orthorhombic Si₄GeSn₃ in Cmm2, No. 35, neutral Si-site vacancy (next to 1 Ge, 2 Si and 1 Sn), 32-atom host supercell by r2SCAN → average outward breathing displacement of the defect's nearest neighbours -0.453 Å, greatest distance moved by any host atom 2.042 Å
CrB-type manganese monoboride (100), slab thickness = 7.3 Å by r2SCAN → net magnetic moment μ 1.33 μ_B/atom
monoclinic Cs₂WO₂F₄ (010) in C2/m, No. 12, slab thickness = 6.1 Å by PBEsol → surface energy per unit area 0.18 J m⁻²
monoclinic CSiO₄ in P2₁, No. 4, Ga-for-C substitution, 1/4 substitution by SCAN → net magnetic moment of the simulation cell (spin only) 1 Bohr magnetons, maximum spin magnetic moment on a single atom 0.536 Bohr magnetons
fluorite-type nickel disilicide, neutral Ni-site vacancy, 24-atom host supercell by r2SCAN → average outward breathing displacement of the defect's nearest neighbours -0.076 Å, greatest distance moved by any host atom 0.152 Å
monoclinic Mg₂Pd₃Zn₄ in C2/m, No. 12 by r2SCAN → unit-cell edge length a 9.046 Å, b 3.915 Å, unit-cell edge length c 8.207 Å, D_calc 7.847 g/cm^3, mean NN distance 2.626 Å, β angle of the conventional unit cell 113.6 °
hexagonal Ti₄C₂AsP (112̄0) in P6̄m2, No. 187, slab thickness = 7.8 Å by v2-sregTM → density of states within about 0.2 eV of the Fermi energy 0.411 states/eV per atom
rhombohedral PtAgF₆ in R3̄, No. 148, neutral Pt-site vacancy, 32-atom host supercell by PBEsol → density of states within about 0.4 eV of the Fermi energy 0.900 states/eV per atom
orthorhombic HgZnTe₂ (100) in Pna2₁, No. 33, slab thickness = 3.8 Å by HISS → electron affinity (EA) 3.43 eV
rhombohedral BaRh₂Zn in R3̄m, No. 166 by HSE06 (remark: doubtful: it includes the strain energy of another functional's geometry) → E_f -0.41 eV/atom
Ti₂NiAl₃, slab cut parallel to the (101̄0) plane, about 9 Å thick, orientation given in the ordered crystal's axes, with copper in place of the outermost aluminum by HSE06 → calculated band gap 0.00 eV
tetragonal AgHg₂GaSe₄ in I4̄2m, No. 121, Tl-for-Hg substitution, 1/8 substitution by PET-MAD-S 1.6 (machine-learned potential) → energy of substitution 0.10 eV
tetragonal LaIn₂Sn in P4/mmm, No. 123, Zn-for-In substitution, 1/16 substitution by PBEsol → density of states within about 0.4 eV of the Fermi energy 0.502 states/eV per atom
tetragonal Ir₄RhAl₅ in P4/mmm, No. 123 by HSE06 → density of states within about 0.2 eV of the Fermi energy 0.125 states/eV per atom
orthorhombic CaNi₂O₅ (100) in Pmmn, No. 59, slab thickness = 7.2 Å by vdW-DF2 → maximum spin magnetic moment on a single atom 0.641 Bohr magnetons
NbGeAs in P4/nmm, (100) surface, 5.3 Å film by PBEsol+DMFT → maximum PM-phase persistent d-shell moment 0.277 Bohr magnetons, highest instantaneous on-site magnetic moment of the d electrons 1.791 Bohr magnetons, quasiparticle mass renormalisation 1.140